DFT results

| crystal | space group | system | functional | remark | result | lab value |
|---|---|---|---|---|---|---|
| Cu2Ga | R3m, rhombohedral | - | PBEsol | - | shear modulus 68 GPa; Young's modulus 175 GPa | - |
| AgAsSr2Te | P6_3/mmc, hexagonal | (11-28) surface | r2SCAN+rVV10 | - | surface energy 0.78 J/m² | - |
| Re3Co | P63/mmc | (10-10) surface | RPBE | on (10−10), nearest to Re, at a higher saddle than the lowest, with the bond at 1.16 Å | transition-state energy for splitting N2 in RPBE 0.51 eV | - |
| CsPt2Te3 | P-3m1 | (0001) surface | r2SCAN+rVV10 | - | ionization potential 3.35 eV | - |
| Ca2Ge3Li | Pnnm, orthorhombic | - | PBEsol | - | formation energy -0.61 eV per atom | - |
| palmierite-type O8Sr3V2 | - | (10-11) surface | band alignment (HSE06, as a correction to r2SCAN) | about 1.9 eV more on a face of like energy; the crystal distorts in a learned potential | barrier for holes from GaN by HSE06 -0.40 eV | - |
| La3Ni4Sm | Pm, monoclinic | - | r2SCAN | - | shear modulus 13 GPa; Young's modulus 37 GPa | - |
| Al8EuGa8Mg7O32 | C2, monoclinic | - | r2SCAN | - | density 4.81 g/cm³; energy above competing phases 62 meV/atom; cohesive energy 5.58 eV/atom | - |
| CInNb2 MAX phase | - | (0001) surface | r2SCAN+rVV10 | - | surface energy 2.17 J/m² | - |
| AlKSe2 | I4/mcm, tetragonal | - | HSE06 | - | calculated band gap 3.93 eV | - |
| Ag8Cs2Na2O20Rb3V5 | I222, orthorhombic | - | r2SCAN+rVV10 | - | density 5.27 g/cm³; energy above competing phases 27 meV/atom | - |
| AlBeCoO4 | P4_122, tetragonal | (111) surface, ISPIN = 1 | r2SCAN | may be polar | surface energy 2.30 J/m² | - |
| Au11Cu2K3 | P2_1/m, monoclinic | - | r2SCAN | - | shear modulus 23 GPa; Young's modulus 63 GPa | - |
| Ca2GaZn | Fm-3m, cubic | - | r2SCAN | - | calculated band gap 0.00 eV | - |
| Al2ScTa | P4/mmm, tetragonal | (102) surface | r2SCAN | - | surface energy 1.65 J/m² | - |
| Sr2Zr10Bi2N5 | I-4m2 | - | r2SCAN | - | volume 19.9 Å³ per atom | - |
| CY2 electride | - | - | r2SCAN | - | density 4.53 g/cm³; energy above competing phases -65 meV/atom; cohesive energy 5.70 eV/atom; states at Fermi level 0.41 per eV per atom | - |
| Co2SbSc | Fm-3m, cubic | (110) surface | r2SCAN | - | surface energy 1.56 J/m² | - |
| CuMo7O48Ta16 | P1, triclinic | - | r2SCAN+U | - | calculated band gap 0.46 eV | - |
| Bi2NbSc | P-3m1, trigonal | - | r2SCAN+rVV10 | - | bulk modulus 77 GPa | - |
| ZnGa2Ge2Te2S | P-3m1 | - | HSE06 | - | calculated band gap 1.35 eV | - |
| AlGaO6Te | P4_2nm, tetragonal | - | r2SCAN | - | volume 10.0 Å³ per atom | - |
| NiSi3Zr3 | Pnma, orthorhombic | ISPIN = 1 | r2SCAN | - | volume 18.6 Å³ per atom | - |
| Bi3GeVMoO12 | Fdd2 | - | r2SCAN | - | bulk modulus 93 GPa | - |
| CaCu2LaSi3SrZn | Ama2, orthorhombic | temperature: 1200 | PET-MAD, by classical dynamics | - | mean linear thermal expansion from 300 K to 1200 K in dynamics under a universal potential 13.5 10⁻⁶/K | - |
| C3Cl2O3Os | P3_1, trigonal | - | PBE0 | - | formation energy -0.84 eV per atom | - |
| Fe4Co2GaBi2 | Cmcm | - | r2SCAN | - | volume 16.6 Å³ per atom | - |
| BeK2S4Si | P2/c, monoclinic | - | r2SCAN | - | formation energy -1.27 eV per atom | - |
| As3BGa2 | Cc, monoclinic | (010) surface | r2SCAN | - | ionization potential 5.13 eV | - |
| 3C-CSi | F-43m, cubic | wavelength: 589 | HSE06 with independent particles | - | absorption coefficient at 589 nm on HSE06's bands 0 per μm; electronic permittivity by independent particles on HSE06's bands 5.96 | electronic permittivity 6.38 (3C, 298 K) |
| H2O6STi | P2_1/c, monoclinic | - | r2SCAN | - | volume 11.3 Å³ per atom | - |
| Ca2O7Ti4 | I4/mmm, tetragonal | (110) surface | r2SCAN | - | work function 3.02 eV | - |